At the DFT-r2SCAN level, an O atom (bonded to 2 In and 1 Zn; 3.24 Å from the defect) at an O vacancy holding one H (charge -1; as H on metal; the missing O was bonded to 2 In and 1 Ga; nearest metals In at 1.9 Å, In at 2.5 Å, Ga at 3.1 Å, Ga at 3.7 Å and Ga at 3.8 Å) in a-InGaZnO4 (remark: such values missed their lab check; a learned potential made the glass; it may ionize in a larger cell; metals trap two of the electrons, and in HSE06 such forms are almost never as stable as charge +1) shows a ¹⁷O QCC (C_Q) of 4.78 MHz and a η (EFG) of 0.60.